SrAg2GaAl [Imm2]; r2SCAN; ħω_p: 5.05 eV; Fermi-surface rms average of vF: 8.18 ×10⁵ m/s; bulk resistivity × electron mean free path: 16.5 ×10⁻¹⁶ Ω m²; minimum plasma frequency: 4.62 eV; ωp,max: 5.37 eV; resistivity–mean free path product along the best axis: 14.5 ×10⁻¹⁶ Ω m²
Na3MgRu2O6 [P-1]; r2SCAN; hole effective mass along the a axis: 15 m₀; hole effective mass perpendicular to the ac plane: 36 m₀
indium niobium sulfide (In2Nb3S6) [No. 155]; r2SCAN+rVV10; S quadrupolar coupling magnitude: 3.32 MHz; highest S NQR frequency: 1.82 MHz
C9H20LiN3O2S [No. 2]; r2SCAN+SOC; Eg (r2SCAN+SOC): 4.26 eV
Ag2AsSe2S [Cmc21]; r2SCAN+rVV10; principal EFG component Vzz at the Ag site: -5.94 ×10²¹ V/m²; asymmetry parameter of the electric field gradient at Ag: 0.63; principal EFG component Vzz at the As site: -5.13 ×10²¹ V/m²; asymmetry parameter of the electric field gradient at As: 0.25; As quadrupolar coupling magnitude: 38.6 MHz; highest As NQR frequency: 19.5 MHz
Ti-Nb-In compound Ti6NbIn5 [No. 65]; r2SCAN; average QTAIM atomic volume of Ti: 13.7 Å^3; average QTAIM atomic volume of Nb: 22.1 Å^3; average QTAIM atomic volume of In: 24.5 Å^3
LiFe(SeO3)2 [No. 122]; r2SCAN+U; maximum integrated spin magnetization within an atomic sphere: 4.02 μ_B; average spin splitting in the highest 1 eV of occupied states: 0.014 eV; average spin splitting in the lowest 1 eV of unoccupied states: 0.003 eV; energy of the lowest competing magnetic order relative to the lowest altermagnetic order: 3.1 meV per magnetic atom
K2TeI2Cl4 [No. 87]; r2SCAN+rVV10; mn* parallel to the (001) plane: 1.9 m₀; electron effective mass along c: 0.35 m₀
strontium chromium nitride (SrCrN2) [No. 64]; r2SCAN; crystal density: 4.77 g/cc
Sr-Mg-Au-Ga compound SrMg2Au2Ga2 [No. 166]; r2SCAN; average volume per atom: 21.9 A^3/atom
barium strontium calcium telluride (Ba3Sr2CaTe6) [No. 12]; r2SCAN+rVV10 shifted to the HSE06 gap; refractive index in the long-wavelength limit: 2.36; optical dielectric constant: 5.55; n at 589 nm: 2.55; Δn(λ → ∞): 0.009; birefringence (λ = 589 nm): 0.016; photon energy at which the direct absorption coefficient reaches 1 μm⁻¹: 2.88 eV
nickel phosphide (NiP4) [No. 15]; r2SCAN; shortest P–P distance: 2.21 Å; minimum nickel–phosphorus bond distance d_min: 2.24 Å
Tl2RuCl2F4 [P-1]; r2SCAN; n-type DOS effective mass: 13 m₀; conduction band effective density of states Nc at 300 K: 1.2e+21 per cm³; ΔE to next CB (same spin): 0.00 eV; mh: 14 m₀; hole DOS effective mass: 8.4 m₀; effective density of states for holes at T = 300 K: 6.1e+20 per cm³
SrGeN2 [No. 122]; r2SCAN; minimum germanium–nitrogen bond distance d_min: 1.88 Å; minimum strontium–nitrogen bond distance d_min: 2.59 Å
Cs3CaHg2Br9 [P-3m1]; r2SCAN+rVV10; average volume per atom: 34.9 A^3/atom
CaGaSiH [P3m1]; r2SCAN; n-type DOS effective mass: 0.92 m₀; conduction band effective density of states Nc at 300 K: 2.2e+19 per cm³; ΔE to next CB: 1.02 eV; mh: 0.42 m₀; hole DOS effective mass: 0.41 m₀; effective density of states for holes at T = 300 K: 6.7e+18 per cm³
molybdenum manganese silicide (Mo5Mn5Si6) [No. 38]; r2SCAN; average volume per atom: 13.2 A^3/atom
Eu-Ga-Sn compound EuGaSn [No. 194]; r2SCAN; minimum gallium–tin bond distance d_min: 2.74 Å; minimum europium–gallium bond distance d_min: 3.06 Å; minimum europium–tin bond distance d_min: 3.35 Å
BaCo(PO4)2 [No. 148]; r2SCAN+U; effective hole mass parallel to the ab plane: 5.4 m₀; c-axis hole effective mass: 18 m₀
scandium rhodium arsenide (Sc6RhAs2) [No. 189]; r2SCAN; ⟨q_Bader⟩(Sc): 1.32 e; ⟨q_Bader⟩(Rh): -3.51 e; ⟨q_Bader⟩(As): -2.21 e
V-Mo-Cr compound V3Mo2Cr [No. 65]; r2SCAN; ⟨q_Bader⟩(V): 0.58 e; ⟨q_Bader⟩(Mo): -0.74 e; ⟨q_Bader⟩(Cr): -0.27 e
cesium iron aluminum hydride (CsFeAlH6) [No. 149]; r2SCAN; principal EFG component Vzz at the Al site: 3.75 ×10²¹ V/m²; asymmetry parameter of the electric field gradient at Al: 0.00; Al quadrupolar coupling magnitude: 13.3 MHz; highest Al NQR frequency: 3.99 MHz; principal EFG component Vzz at the H site: 0.88 ×10²¹ V/m²; asymmetry parameter of the electric field gradient at H: 0.89
strontium magnesium rhodium antimonide (Sr2MgRh4Sb3) [No. 115]; r2SCAN; Sr 4d partial density of states at the Fermi level per eV per Sr atom: 0.51; Rh 4d partial density of states at the Fermi level per eV per Rh atom: 0.71; Sb 5s partial density of states at the Fermi level per eV per Sb atom: 0.033; Sb 5p partial density of states at the Fermi level per eV per Sb atom: 0.61
C17H15N3OS [No. 2]; HSE06; calculated smallest direct band-gap energy Eg,dir: 2.80 eV; calculated E_gap with SO coupling: 2.74 eV